Simulation summary

Q: What does PW91 give for the point defect Ti_Al in GaAlAsSb in No. 25 (under -3% of biaxial strain in the (001) plane ({001} on the underlying tetragonal axes), 25% Ti)?
A: The net spin moment of the cell is 0.908 μB and the largest spin moment on one atom is 0.671 μB.